Calculated properties

| Compound | System | Functional | Remark | Zn 2p XPS binding energy shift vs. the mean over Zn atoms in the defect-free film [eV] |
|---|---|---|---|---|
| a-InGaZnO4 model prepared by cooling at 3 K/ps | Zn atom (neighbours O at 2.01, 2.02, 2.36 and 2.50 Å; H at 1.53 Å; nearest metal Ga at 2.80 Å; 1.53 Å from the defect) at an O vacancy holding two H (charge 0; as two H on metals; the missing O was bonded to 2 In and 1 Ga; nearest metals Ga at 1.9 Å, In at 2.0 Å, In at 2.5 Å, Zn at 3.1 Å and Ga at 3.4 Å) | r2SCAN ΔSCF | not checked against measurements; a learned potential made the glass | -0.07 |